Calculated properties

ordered Ba0.75Ca0.25S (space group No. 65) by DFT (PBEsol) → mean atomic volume 29 Å³ per atom
ZnPdPtSr (space group No. 160) by r2SCAN+SOC → N(E) within ~0.2 eV of EF 0.314 states/eV per atom, average vF 6.800 10⁵ m/s